With optB88-vdW on rev-vdW-DF2 geometries, we obtain for an ordered monolayer of the alcohol C12H26O (R-OH → RO* + H*, R = dodecyl, H* on a surface anion) on adsorbate-free RuO₂(110) (surface density 3.4 molecules per nm², 2 in each cell) (remark: this kind of calculation missed its lab check; r2SCAN+rVV10's magnetism here may be an artefact; such changes were mostly too negative; noisy by about 0.05 eV; without spin, though the layer may be magnetic) an overlayer-induced change in work function ΔW of -0.66 eV.
Calculations on one Se atom on free-standing monolayer h-BN with a single B vacancy whose 3 rim atoms are replaced by O (where it lands) with HSE06-D3(BJ) on r2SCAN+rVV10 geometries yield a calculated E_LUMO − E_HOMO at Γ (71 sheet atoms per periodic cell) of 3.64 eV.
Calculations on substitutional vanadium on the silicon site in titanium silicon carbide (Ti₃SiC₂) in P6₃/mmc with PBEsol on r2SCAN geometries (remark: not checked against measurements) yield a V impurity formation energy, referenced to bulk V and bulk Si of 1.97 eV.
With transition-state theory on ωB97M-V//r2SCAN+rVV10, we obtain for the reaction SH* → S* + H* (decomposition of an adsorbed fragment; the group's H moves to a surface As atom that is three or more bonds from its site, and its S atom bonds to a surface In atom that is two bonds from its site) at two bonded surface atoms (In-SH and As-H) on InAs (110) surface, otherwise clean (surface cell area 1.57 nm²) (remark: r2SCAN+rVV10 missed its lab check on barriers) a log10 of the rate coefficient for crossing the barrier, in s⁻¹, at 400 °C of 2.5, a log10 of the rate coefficient for crossing the barrier, in s⁻¹, at 550 °C of 4.1 and a log10 of the rate coefficient for crossing the barrier, in s⁻¹, at 700 °C of 5.2.
Calculations on an O atom (bonded to 2 In and 1 Ga; 3.42 Å from the defect) at an O vacancy (charge +2; the missing O was bonded to 2 In, 1 Ga and 1 Zn; nearest metals In at 2.1 Å, Ga at 2.4 Å, In at 2.7 Å, Zn at 2.7 Å and In at 3.5 Å) in amorphous phase of In-Ga-Zn-O with 2:1:1 cation stoichiometry with r²SCAN (remark: such values missed their lab check; a learned potential made the glass) yield a ¹⁷O quadrupolar coupling constant C_Q of 5.18 MHz and a quadrupole asymmetry parameter η of 0.29.
With r2SCAN+rVV10, we obtain for the band of the symmetric N-H stretch of NH2 bonded to Hf (2 modes per cell) at the reacting site after the step N-Hf(NH2)(NMe2)2* + NH3 → N-Hf(NH2)2(NMe2)* + HNMe2 (earlier: Hf(NMe2)4 binds at N-H and loses NMe2 as HNMe2, then NH3 replaces the grafted group's NMe2 with NH2, releasing HNMe2) on β-Si3N4(0001) with 6.0 NH2 and 6.0 NH per nm² (1.5 nm² cell) (remark: the product may have lower forms) an average interatomic distance in the bonds that stretch of 1.012 Å and a Cartesian interatomic force constant along the bond of 41.7 eV/Å².
With rev-vdW-DF2, we obtain for the band of the umbrella of GeH3 bonded to Ge (mixed with the umbrella of GeH3 bonded to Si; one mode per cell) at the reacting site after the step Ge2H6(g) → GeH3* + GeH3* (at the two atoms of one dimer (bare Si and bare Ge)) on otherwise H-covered Si(001)-2×1 (2.4 nm² cell) (remark: not checked against measurements; the product may have lower forms) an IR band intensity per simulation cell (electric field along the surface normal) of 11 km/mol.
Calculations on Be on Ru's site in amorphous Ru80P20 (mean over sites) with RPBE on r2SCAN geometries (remark: not checked against measurements; a learned potential made the glass; some hops end in hardly any well; sites were chosen for an easy hop of the host's atom) yield an activation barrier for a jump into an adjacent vacant Ru site of 0.43 eV.
Calculations on an ordered monolayer of the phosphonic acid C18H39O3P (R-PO(OH)2 → RPO3H* + ½ H2, R = octadecyl) on bare Pt(111) (5 molecules per nm², 1 per cell) with BEEF-vdW on rev-vdW-DF2 geometries (remark: not checked against measurements) yield a bare-surface work function Φ_0 of 5.92 eV.
Calculations on SiF₄ + SiCl₃ → SiF₃ + SiCl₃F (abstraction, gas phase) with CCSD(T)//ωB97X-D3(BJ) yield a ΔH_rxn at 298 K of 41.5 kJ mol⁻¹.
With r2SCAN with HSE06 band edges, we obtain for the cobalt interstitial in zirconium silicate (ZrSiO₄) in I4₁/amd (remark: a lower state may be missing; a further charge may be stable) a highest stable charge state of 3 e.
Calculations on a free-standing 1.24 nm thick (111) film of TiSi2 in Fddd (with a the shortest axis and c the longest, 20 atomic layers, both faces Si-terminated and cut 0.28 Å above the next Si layer, with 4.4 H atoms/nm² adsorbed in an ordered layer on the top face, 300 K, current along [1-10]) with r²SCAN (remark: not checked against measurements) yield a Sharvin conductance per unit width of 5.08 G₀/nm, a ballistic Landauer conductance per cross-sectional area G/A of 0.317 ×10¹⁵ S/m², a (G_bal/A)/(G_bal/A)_bulk of 0.510 and a σ/σ_bulk (same constant τ) of 0.234.
Calculations on the reaction Cu(hfac)(vtms)* → Cu(hfac)* + vtms* on Al-terminated θ-CuAl2(001) precovered with 13.7 H per nm² (1.83 nm² cell, hfac: hexafluoroacetylacetonate, vtms: vinyltrimethylsilane, SiC5H12) with harmonic transition-state theory on rev-vdW-DF2 (remark: this method missed its lab check on clean surfaces' barriers; the barrier may be far too high, as the path may not begin at the reactant's lowest pose; the saddle has no imaginary mode on a rigid slab; the surface itself rearranges; the layer rearranges into a higher form than its reference, and a lower one may exist; may include a further rebuilding of the surface; may be too fast, as any rise to the separated fragments isn't counted; further bonds break past the saddle) yield a log10 of the probability of reaction per impinging gas molecule at 300 °C, provided the layer does not block it of 0.0.
With HSE, we obtain for an N dangling bond bonded to three Al in the Al₂O₃/Al₀.₂₅Ga₀.₇₅N(0001) interfacial region (1.1 Å into the Al0.25Ga0.75N from interface 2, the N face, (000-1), of Al0.25Ga0.75N against Al2O3, total charge 0, reaction: N-H + H′2 → N-H′ + HH′) (remark: one path at one site in one model; not checked against measurements) a forward barrier height of 2.03 eV, a barrier height for the reverse reaction of 2.03 eV and a reaction energy, ΔE of 0.00 eV.
Calculations on the reaction IrH(PF3)4* → IrH(PF3)3* + PF3* on Ir(111) precovered with 5.0 O per nm² (1.61 nm² cell) with RPBE//rev-vdW-DF2 (remark: the saddle is mainly another motion than the bond's breaking; the reactant is unbound in this method, so this means little) yield an E_a from the adsorbed reactant of 2.02 eV.
With HSE06-D3(BJ)//r2SCAN+rVV10, we obtain for the reaction N-H* + SiH3(NiPr2) → N-SiH3* + HNiPr2 (first ligand exchange) on aminated monoclinic HfO2(001), with 3.8 bridging NH2 and 3.8 bridging OH per nm² (1.06 nm² surface cell) a slab LUMO energy relative to vacuum after the reaction step (any gaseous product removed) of -1.94 eV.
Calculations on substitutional boron on the gallium site complexed with an arsenic-on-gallium antisite in zincblende gallium arsenide (q = +2) with r²SCAN (remark: such values missed their lab check; one k-point can split like atoms by about 0.3 eV) yield an initial-state As 3d BE shift vs. pristine bulk (one atom, 1.3 Å from defect center) of 1.46 eV, an initial-state As 3d BE shift vs. pristine bulk (one atom, 2.0 Å from defect center) of 2.61 eV, an initial-state contribution to the As 3d XPS binding-energy shift from the pristine crystal, averaged over 2 atoms 2.9 Å from the defect centre of 0.65 eV, an initial-state contribution to the As 3d XPS binding-energy shift from the pristine crystal, averaged over 2 atoms 3.2 Å from the defect centre of 1.19 eV, an initial-state As 3d BE shift vs. pristine bulk (one atom, 3.9 Å from defect center) of 0.64 eV and an initial-state As 3d BE shift vs. pristine bulk (one atom, 4.3 Å from defect center) of 1.20 eV.
With binary-encounter-Bethe (BEB) theory on G0W0 levels//ωB97X-D3(BJ), we obtain for gaseous AsO(OH) (name: hydroxooxoarsenic) (remark: this method missed its lab check) a peak value of the total electron ionisation cross-section Q_ion of 6.95 Å².
Calculations on magnesium atoms randomly occupying tungsten lattice sites in tungsten (W) in Im-3m (3.0 defects per 100 lattice sites) with GGA-PBEsol yield a calculated density of 19.1 g/cm^3 and a volume change relative to the perfect crystal with the same number of lattice sites (uncertainty at least 0.5 percentage points) of 0.1 %.
With r2SCAN on r2SCAN+rVV10 geometries, we obtain for a C atom (bonded to H, 2 C and Zr; one of 5 alike) of intact adsorbed ZrCp(NMe2)3 on p(2×2) asymmetric-dimer reconstruction of clean Ge(100) (surface concentration Γ = 0.78 nm⁻²) an initial-state Bader charge of C (no core hole) of -0.14 e and a difference between the highest and lowest initial-state C 1s shifts of like atoms of 0.19 eV.
With RPBE on rescaled r2SCAN geometries, we obtain for a free-standing (001) nanofilm (thickness 1.09 nm) of hafnium disilicide (HfSi₂) in Cmcm (6-monolayer film, J ∥ [100], 300 K) (remark: not checked against measurements) a Sharvin conductance per unit width of 5.01 G₀/nm, a ballistic Landauer conductance per cross-sectional area G/A of 0.352 ×10¹⁵ S/m², a (G_bal/A)/(G_bal/A)_bulk of 0.929 and a σ/σ_bulk (same constant τ) of 0.811.
With r2SCAN+rVV10, we obtain for an isolated Ge adatom on Zn(0001) (remark: not checked against measurements) an E_ads (vs. isolated atom, negative = bound) of -2.920 eV.
Calculations on decohesion between adjacent (11-20) planes in molybdenum monocarbide (MoC) in P-6m2 (WC-type, cleaved between atomic planes spaced 1.46 Å apart, both surfaces Mo/C-terminated) with r²SCAN (remark: not checked against measurements) yield a relaxed W_sep (1×1 cell, total for the two surfaces) of 7.12 J/m^2, an unrelaxed work of separation (both surfaces combined) of 8.13 J/m^2, a peak tensile stress in unrelaxed cleavage of 61.0 GPa, an opening displacement at peak traction of 0.54 Å and an unrelaxed work of separation per bond broken of 1.80 eV.
Calculations on a surface Zn atom (bonded to H and 2 O; 0.3 Å above the adsorbate-free surface's top heavy atom) beside reacted Si2H6 (split into H4Si2 (on O and Zn) and 2 × H (on Zn)) on clean wurtzite ZnO(10-10) (surface concentration Γ = 0.75 nm⁻²) with r2SCAN on r2SCAN+rVV10 geometries (remark: other products may be lower) yield an initial-state Bader charge of Zn (no core hole) of 1.02 e and a Bader charge on Zn in the core-hole state, including the charge of the hole of 1.62 e.
Calculations on an indium monovacancy complexed with substitutional magnesium on the indium site in cubic indium(III) oxide (In sites with 6 O ligands, mean bond length 2.18 Å, and 6 O ligands, mean bond length 2.19 Å, net spin moment 4 μB when the charge is +2 and 3 μB when it is +1) with DD-r2SCAN (remark: the same atoms are lower as another defect; such barriers missed their lab check, and real ones can be far lower) yield a Marcus activation energy for electron capture by the defect in charge state +2 of 0.47 eV.
With r2SCAN on HSE06 geometries, we obtain for substitutional indium on the gallium site complexed with substitutional iron on the gallium site in hexagonal gallium nitride (charge 0, spin 5/2, about Cs symmetry, nucleus: Ga with 4 N at 1.94 to 1.96 Å, 3.19 Å from the atom with the most spin, mean of 2 alike) (remark: the isotropic part lacks core polarization; in a test radical the isotropic part was over 25% off the all-electron value) an isotropic hyperfine parameter a(⁶⁹Ga) of 7.13 MHz and an anisotropic part (A∥ − a_iso)/2 of the ⁶⁹Ga hyperfine interaction of 1.03 MHz.
Calculations on RhCp(CO)2 adsorbed on Rh(211) precovered with 7.9 O per nm² (1.78 nm² surface supercell) with rev-vdW-DF2 (remark: this method missed its lab check on clean surfaces; the layer rearranges into a higher form than its reference, and a lower one may exist; an adsorbate's ring lies on the surface, and has nearly left its metal) yield a ΔE_ads (negative for stable adsorption) of -2.14 eV.
Calculations on the manganese interstitial in Al1 N1 Ti2 in P6₃/mmc with optB86b-vdW on r2SCAN geometries yield a μ(Mn) of 1.44 Bohr magnetons.
With rev-vdW-DF2, we obtain for the reaction 5 MoH2Cp2(g) + 3 SiCl4(g) + 28/3 H2(g) → Mo5Si3(s) + 50/3 CH3CCH(g) + 12 HCl(g) (remark: this method missed its lab check, putting depositions too far uphill) an electronic energy of reaction of 27.43 eV, a Gibbs free energy of reaction at 200 °C and 1 bar partial pressure of each gas of 16.00 eV, a Gibbs free energy of reaction at 300 °C and 1 bar partial pressure of each gas of 13.56 eV and a Gibbs free energy of reaction at 400 °C and 1 bar partial pressure of each gas of 11.16 eV.
Calculations on an aluminum monovacancy complexed with substitutional carbon on the nitrogen site in wurtzite aluminum nitride in P6₃mc (spin-polarized, total moment 1 μB at charge state +1 and 0 μB at charge state 0, not the lowest-energy structure but a metastable one at charge state +1) with HSE (remark: it has rearranged away from the named sites; one charge is never the lowest (negative U); the same atoms are lower as another defect; such energies were too low in their lab check) yield a vertical photoluminescence energy for electron capture at charge +1 of 2.60 eV, a vertical absorption energy for exciting an electron from the defect at charge 0 to the conduction band of 4.39 eV, a photon energy of vertical emission on hole capture at charge 0, if radiative of 1.21 eV and a vertical absorption energy for exciting a valence band electron to the defect at charge +1 of 3.00 eV.
With r2SCAN molecular dynamics, we obtain for the B recoil in boron nitride (BN) in F-43m (184-atom simulation box at 0 K, individual trajectory at recoil energy 74 eV, 4 bonded N neighbours, impulse along [0.34 0.92 -1] at 49° to the direction towards one of them, B atom 2.5 Å forward along the recoil axis and 0.6 Å off it) an instantaneous KE of the primary recoil (t = 22.65 fs) of 1.63 eV, an instantaneous KE of the primary recoil (t = 34.66 fs) of 0.64 eV, an instantaneous KE of the primary recoil (t = 51.6 fs) of 0.44 eV, an instantaneous KE of the primary recoil (t = 75.95 fs) of 0.36 eV, an instantaneous KE of the primary recoil (t = 115.38 fs) of 0.66 eV and an instantaneous KE of the primary recoil (t = 171.25 fs) of 0.28 eV.
With LAK on r2SCAN geometries, we obtain for an In atom (neighbours O at 2.08, 2.12, 2.15, 2.20 and 2.43 Å; nearest metal Ga at 3.12 Å; 2.33 Å from the defect) at an O vacancy with one H 2.6 Å away (charge 0; as H on metal; the missing O was bonded to 2 In and 1 Ga; the metals nearest to the vacant site are Ga at 1.9 Å, In at 2.3 Å, In at 2.3 Å, Ga at 3.0 Å and In at 3.4 Å) in amorphous oxide of In and Ga in the atomic ratio 3:1 (remark: not checked against measurements; a learned potential made the glass; the isotropic part lacks core polarization; this form is never the stable one in HSE06) an isotropic hyperfine constant A_iso of ¹¹⁵In of 138 MHz, an A_min(¹¹⁵In) (hyperfine principal value of smallest magnitude) of 129 MHz, a ¹¹⁵In hyperfine interaction along the principal axis of second-strongest coupling of 130 MHz and a largest-magnitude eigenvalue of the In-115 hyperfine matrix of 157 MHz.